Computed values

Q: What does DFT (PBEsol) give for SrBaTi2N4 [P4mm] (remark: doubtful)?
A: The ε_∞ (isotropic average) is 10.86 and the polarization-averaged long-wavelength refractive index is 3.295.

Task: estimate the rVV10 result for PbGeS2 [Amm2].
Answer: lowest ω_opt(Γ) (< 0 if imaginary) -151.4 cm^-1